Simulation summary

Task: estimate the r²SCAN with half a core hole result for an O atom (neighbours Ga at 1.83 Å (which has 4 O), Ga at 1.88 Å (4 O), Ga at 2.14 Å (5 O)) in indium gallium oxide (amorphous, 1 In per 5 Ga) (quenched structure 2, no defects, broadening of 1 eV, energy axis shifted so the ZnO peak matches experiment) (remark: not checked against measurements; a learned potential made the glass).
Answer: O K-edge absorption cross section at the 1st of 2 peaks 1.16 Mb and absolute height of the 2nd of 2 peaks in the oxygen K-edge absorption spectrum 0.99 Mb